At the r2SCAN+rVV10 level, the reaction O-H* + MoO2Cl2 → O-MoO2Cl* + HCl at a full inhibitor layer of (diethylamino)trimethylsilane (bound by SiMe3(NEt2) + H* → SiC3H9* + C4H11N; 2.7 per nm²) on amorphous Al2O3 with 7.2 OH per nm² (1.11 nm² cell) (remark: not checked against measurements; one patch of a glass that a learned potential made; the slab has a lower form) shows a transition-state energy relative to the separated reactants of 0.11 eV, an energy barrier with respect to the adsorbed state of 0.71 eV, a ΔE, separated reactants → adsorbed products of -0.38 eV and a reaction energy including product desorption, relative to the separated reactants of -0.26 eV.
According to r2SCAN+rVV10, the reaction Hf(OtBu)4 → Hf(OtBu)3* + OtBu* (Hf(OtBu)4 = tetrakis(tert-butoxo)hafnium) at a full inhibitor layer of 3-hexyne (bound by hexyne → C6H9* + ½ H2; 3.4 per nm²), less one molecule per cell, on bare W(110) slab (1.48 nm² supercell) (remark: not checked against measurements) has a transition-state energy relative to the separated reactants of 1.57 eV, an energy barrier with respect to the adsorbed state of 2.64 eV, an E_TS(inhibited) − E_TS(uninhibited), each at its best site of 4.48 eV and a ΔE, separated reactants → adsorbed products of 0.62 eV.
At the rev-vdW-DF2 on r2SCAN+rVV10 geometries level, the reaction Mg-O + HF → Mg-F + H-O of one molecule with one Mg-O bond in glassy MgSiO3 (at one 3.05 Å bond picked as typical, with the attacked Mg bonded to 5 O, and the leaving O to 2 Si at angles of 77° and 149° to the bond) (remark: barely checked against measurements; a learned potential made the glass; other bonds change too; probably about 0.2 eV too low, to judge by coupled cluster on molecules; the search is unsure in glasses with a metal; the attacked bond doesn't fully break; counted from a lower form of the glass) shows a reaction barrier measured from the free molecule and the empty glass of 0.43 eV.
At the RPBE//r2SCAN+rVV10 level, the reaction Si(nPr)(OMe)3 → Si(nPr)(OMe)2* + OMe* (Si(nPr)(OMe)3 = trimethoxy(propyl)silane) on clean (001) surface of C54-type TiSi2 (1.57 nm² supercell) (remark: r2SCAN+rVV10 missed its lab check on barriers; the slab has a lower form) shows a transition-state energy relative to the separated reactants of 0.09 eV.
At the ωB97M-V//r2SCAN+rVV10 level, the reaction [C2H2O2]H* + RuO4 → [C2H2O2]ORuO2(OH)* at a full inhibitor layer of acetic acid (bound by AcOH + OH* → C2H3O2* + H2O; 0.7 per nm²) on methylated amorphous SiO2 (a model of SiOCH), with 2.8 Si-CH3 and 1.4 OH per nm² (1.45 nm² cell) (remark: not checked against measurements; its electronic state is in doubt; one patch of a glass that a learned potential made; the slab may have a lower form) shows a transition-state energy relative to the separated reactants of 0.85 eV and an energy barrier with respect to the adsorbed state of 1.45 eV.
At the ωB97M-V//r2SCAN+rVV10 level, the reaction O-H* + Hf(NMe2)4 → O-Hf(NMe2)3* + HNMe2 (Hf(NMe2)4 = tetrakis(dimethylamido)hafnium) at a full inhibitor layer of hexanethiol (bound by HexSH + OH* → C6H13S* + H2O; 4.2 per nm²) on a-HfO2 with an OH site density of 6.7 sites/nm² (1.19 nm² supercell) (remark: not checked against measurements; a higher saddle may lie on the way; one patch of a glass that a learned potential made; the top may be a constrained point on the way into the layer) shows a transition-state energy relative to the separated reactants of 1.56 eV and an E_TS(inhibited) − E_TS(uninhibited), each at its best site of 3.69 eV.
At the r2SCAN+rVV10 level, the reaction HfCl4 → HfCl3* + Cl* at a full inhibitor layer of butylphosphonic acid (bound by BuPO3H2 → PC4H10O3* + ½ H2; 5.7 per nm²) on bare Ru(0001) slab (1.57 nm² supercell) (remark: not checked against measurements; a higher saddle may lie on the way; an inhibitor lifts off the surface, over an unknown barrier; from a constrained structure, not a true saddle; includes a rearrangement of the surface; the inhibitors move aside, over an unknown barrier; the reference layer relaxed to a lower form) shows a transition-state energy relative to the separated reactants of 1.91 eV, an energy barrier with respect to the adsorbed state of 2.34 eV and an E_TS(inhibited) − E_TS(uninhibited), each at its best site of 4.73 eV.
According to optB88-vdW//r2SCAN+rVV10, the reaction O-[C4H12NSi]* + MoCl5 → O-MoCl4* + [C4H12NSi]Cl at a full inhibitor layer of bis(dimethylamino)dimethylsilane (bound by SiMe2(NMe2)2 + H* → SiC4H12N* + C2H7N; 1.4 per nm²) on native copper oxide modeled as Cu2O(100) with 5.6 bridging OH nm⁻² (1.43 nm² supercell) (remark: not checked against measurements) has a transition-state energy relative to the separated reactants of 0.19 eV, an energy barrier with respect to the adsorbed state of 1.99 eV, a ΔE, separated reactants → adsorbed products of -1.19 eV and a reaction energy including product desorption, relative to the separated reactants of -1.22 eV.
According to optB88-vdW//r2SCAN+rVV10, the reaction N-H* + Ru(EtCp)2 → N-Ru(EtCp)* + EtCpH (Ru(EtCp)2 = bis(ethylcyclopentadienyl)ruthenium) at a full inhibitor layer of acetylacetone (enol) (bound by Hacac + NH2* → C5H7O2* + NH3; 3.4 per nm²) on amorphous Si3N4 with 4.3×10¹⁴ cm⁻² NH2 and 4.3×10¹⁴ cm⁻² NH (1.16 nm² supercell) (remark: not checked against measurements; from a constrained structure, not a true saddle; its edge-sharing tetrahedra may be unusually reactive; one patch of a glass that a learned potential made; the slab has a lower form) has a transition-state energy relative to the separated reactants of 5.43 eV, an energy barrier with respect to the adsorbed state of 6.39 eV and an E_TS(inhibited) − E_TS(uninhibited), each at its best site of 4.14 eV.
At the r2SCAN+rVV10 level, the reaction [C4H10O3P]* + Ru(tmm)(CO)3 → [C4H10O3P]Ru(tmm)(CO)2* + CO (Ru(tmm)(CO)3 = tricarbonyl(trimethylenemethane)ruthenium) at a full inhibitor layer of butylphosphonic acid (bound by BuPO3H2 + OH* → PC4H10O3* + H2O; 1.4 per nm²) on amorphous WO3 slab with a surface OH density of 4.1 per nm², modeling the native oxide on tungsten (1.46 nm² supercell) (remark: not checked against measurements; from a constrained structure, not a true saddle; its electronic state is in doubt; may be too low, as electrons probably enter the slab's coarsely sampled conduction band; one patch of a glass that a learned potential made) shows a transition-state energy relative to the separated reactants of 1.39 eV and an energy barrier with respect to the adsorbed state of 2.13 eV.
According to optB88-vdW//r2SCAN+rVV10, the reaction [C6H5S]* + Hf(NMe2)4 → NMe2* + [C6H5S]Hf(NMe2)3 (Hf(NMe2)4 = tetrakis(dimethylamido)hafnium) at a full inhibitor layer of benzenethiol (bound by PhSH → C6H5S* + ½ H2; 5.4 per nm²) on bare Cu(111) slab (1.48 nm² supercell) (remark: not checked against measurements; a lower path may exist; an inhibitor lifts off the surface, over an unknown barrier; from a constrained structure, not a true saddle) has a transition-state energy relative to the separated reactants of 9.98 eV and an energy barrier with respect to the adsorbed state of 10.87 eV.
At the r2SCAN on r2SCAN+rVV10 geometries level, the reaction Si-N + H2O → Si-OH + H-N of one molecule with one Si-N bond in Si46N32C26H28 model of a-SiCN:H at 21 at% H (at one 1.79 Å bond picked for a low transition state and for a low product, with the attacked Si bonded to 1 H and 3 N, and the leaving N to 3 Si at angles of 89° and 120° to the bond) (remark: barely checked against measurements; the glass is a bond-switching model; this glass's gap and easiest reactions may be those of defects; probably about 0.2 eV too low, to judge by coupled cluster on molecules; the highest of 2 saddles) shows a reaction barrier measured from the free molecule and the empty glass of 0.51 eV and a barrier to reaction from the molecule's energetically most favourable state beside the bond of 1.00 eV.
According to r2SCAN+rVV10, the reaction [C6H6N]* + RuCp2 → C5H5* + [C6H6N]Ru(C5H5) (RuCp2 = bis(cyclopentadienyl)ruthenium) at a full inhibitor layer of aniline (bound by aniline → C6H6N* + ½ H2; 4.5 per nm²) on clean TiN(100) (1.78 nm² supercell) (remark: not checked against measurements; from a constrained structure, not a true saddle) has a transition-state energy relative to the separated reactants of 4.28 eV.
According to r2SCAN+rVV10, the reaction O-H* + HfCp2Me2 → O-Hf(C5H5)2Me* + CH4 (HfCp2Me2 = bis(cyclopentadienyl)dimethylhafnium) on hydroxylated monoclinic ZrO2(-111) with 4.5 bridging OH nm⁻² (1.33 nm² supercell) (remark: this method missed its lab check on barriers) has a transition-state energy relative to the separated reactants of -0.66 eV.
According to r2SCAN+rVV10, the reaction Si-C + HF → Si-F + H-C of one molecule with one Si-C bond in organosilicate glass (SiCOH) with 25% of its bridges as Si-CH2-Si (Si32C16O48H32 model) (scission of one 1.85 Å bond chosen for its low-lying transition state, with 2 O and 2 C around the attacked silicon and 2 H and 2 Si around the leaving carbon, whose other bonds lie 107°, 108° and 120° from it) (remark: barely checked against measurements; the glass is a bond-switching model; probably about 0.2 eV too low, to judge by coupled cluster on molecules) has a reaction barrier measured from the free molecule and the empty glass of 1.06 eV and a barrier to reaction from the molecule's energetically most favourable state beside the bond of 1.60 eV.
At the PBE0-D3(BJ) on r2SCAN+rVV10 geometries level, the reaction Si-CH3 + HBr → Si-Br + CH4 of one molecule with one Si-CH3 bond in Si27C18O45H54 supercell representing low-k OSG (SiCOH) with 2 terminal methyls per 3 Si (scission of one 1.85 Å bond chosen for its low-lying transition state, with 3 O and 1 C around the attacked silicon and 3 H and 1 Si around the leaving carbon, whose other bonds lie 110°, 111° and 112° from it) (remark: barely checked against measurements; the glass is a bond-switching model; probably about 0.2 eV too low, to judge by coupled cluster on molecules) shows a reaction barrier measured from the free molecule and the empty glass of 1.26 eV and a barrier to reaction from the molecule's energetically most favourable state beside the bond of 1.62 eV.
According to optB88-vdW//r2SCAN+rVV10, the reaction Mo(PhEt)2 → C16H19Mo* + H* (by C-H scission; Mo(PhEt)2 = bis(ethylbenzene)molybdenum) at a full inhibitor layer of butanethiol (bound by BuSH → C4H9S* + ½ H2; 5.9 per nm²) on bare Mo(110) slab (1.54 nm² supercell) (remark: not checked against measurements; a structure isn't fully relaxed; from a constrained structure, not a true saddle; the inhibitors move aside, over an unknown barrier) has a transition-state energy relative to the separated reactants of 4.12 eV and an E_TS(inhibited) − E_TS(uninhibited), each at its best site of 6.98 eV.
According to rev-vdW-DF2//r2SCAN+rVV10, the reaction Ru(tmm)(CO)3 → Ru(tmm)(CO)2* + CO (Ru(tmm)(CO)3 = tricarbonyl(trimethylenemethane)ruthenium) at a full inhibitor layer of acetylacetone (enol) (bound by Hacac + OH* → C5H7O2* + H2O; 2.0 per nm²), less one molecule per cell, on a-TiO2 with an OH site density of 4.1 sites/nm² (1.46 nm² supercell) (remark: not checked against measurements; from a constrained structure, not a true saddle; one patch of a glass that a learned potential made) has a transition-state energy relative to the separated reactants of 1.17 eV, an energy barrier with respect to the adsorbed state of 1.79 eV and an E_TS(inhibited) − E_TS(uninhibited), each at its best site of 0.12 eV.
According to PBE0-D3(BJ) on r2SCAN+rVV10 geometries, the reaction Si-CH3 + H2 → Si-H + CH4 of one molecule with one Si-CH3 bond in low-k organosilicate glass (SiCOH) with a 1:1 CH3:Si ratio (Si22C22O33H66 supercell) (min. found across such bonds) (remark: barely checked against measurements; the glass is a bond-switching model; probably about 0.2 eV too low, to judge by coupled cluster on molecules) has a reaction barrier measured from the free molecule and the empty glass of 2.81 eV.
According to ωB97M-V//r2SCAN+rVV10, the reaction O-[C5H13O2Si]* + MoO2Cl2 → O-MoOCl2(O[C5H13O2Si])* at a full inhibitor layer of trimethoxy(propyl)silane (bound by Si(nPr)(OMe)3 + H* → SiC5H13O2* + CH4O; 1.6 per nm²) on amorphous Ta2O5 with 4.7 OH per nm² (1.27 nm² cell) (remark: not checked against measurements; one patch of a glass that a learned potential made; the slab has a lower form) has a transition-state energy relative to the separated reactants of 0.63 eV, an energy barrier with respect to the adsorbed state of 1.57 eV and a ΔE, separated reactants → adsorbed products of -0.62 eV.
According to r2SCAN on r2SCAN+rVV10 geometries, the reaction Si-O + H2O → Si-OH + H-O of one molecule with one Si-O bond in B-doped silica glass with B/Si = 4/15 (simulated as Si30B8O72) (representative scissile bond of 1.62 Å, attacked Si center 4-fold coordinated by O, departing O 2-fold by Si with a bond angle of 136°) (remark: barely checked against measurements; the glass is a bond-switching model; probably about 0.2 eV too low, to judge by coupled cluster on molecules; the highest of 2 saddles) has a reaction barrier measured from the free molecule and the empty glass of 1.44 eV and a barrier to reaction from the molecule's energetically most favourable state beside the bond of 1.34 eV.
According to rev-vdW-DF2 on r2SCAN+rVV10 geometries, the reaction Si-O + HCl → Si-Cl + H-O of one molecule with one Si-O bond in amorphous SiO2 (OH/Si = 1/6, modeled as Si36O75H6) (representative scissile bond of 1.6 Å, attacked Si center 4-fold coordinated by O, departing O 2-fold by Si with a bond angle of 150°) (remark: barely checked against measurements; the glass is a bond-switching model; probably about 0.2 eV too low, to judge by coupled cluster on molecules) has a reaction barrier measured from the free molecule and the empty glass of 1.71 eV and a barrier to reaction from the molecule's energetically most favourable state beside the bond of 2.11 eV.
According to PBE0-D3(BJ) on r2SCAN+rVV10 geometries, the reaction Si-H + H2 → Si-H + H2 of one molecule with one Si-H bond in hydrogenated a-SiC containing 42 atom % H (Si40C44H60 supercell) (cleavage of one 1.49 Å bond chosen for a low-lying transition state, between an attacked Si bonded to 1 H and 3 C and a leaving H bonded to 1 Si) (remark: barely checked against measurements; the glass is a bond-switching model; other bonds change too; probably about 0.2 eV too low, to judge by coupled cluster on molecules) has a reaction barrier measured from the free molecule and the empty glass of 2.28 eV and a barrier to reaction from the molecule's energetically most favourable state beside the bond of 2.35 eV.
At the optB88-vdW//r2SCAN+rVV10 level, the reaction Ru(EtCp)2 → Ru(EtCp)* + EtCp* (Ru(EtCp)2 = bis(ethylcyclopentadienyl)ruthenium) at a full inhibitor layer of 3-hexyne (bound by hexyne → C6H9* + ½ H2; 3.4 per nm²), less one molecule per cell, on bare Co(0001) (1.47 nm² cell) (remark: not checked against measurements; from a constrained structure, not a true saddle) shows a transition-state energy relative to the separated reactants of 1.93 eV, an energy barrier with respect to the adsorbed state of 2.93 eV and an E_TS(inhibited) − E_TS(uninhibited), each at its best site of 2.38 eV.